First-principles data

Task: estimate the DFT (r2SCAN) result for BiBO<sub>3</sub> (P2<sub>1</sub>3, cubic).
Answer: calculated direct band gap 4.66 eV

Task: estimate the hybrid DFT (HSE06) result for Ba4Sr4Bi3SbTe2 (C2).
Answer: calculated direct band gap 1.62 eV and calculated band-gap energy (incl. SOC) 1.19 eV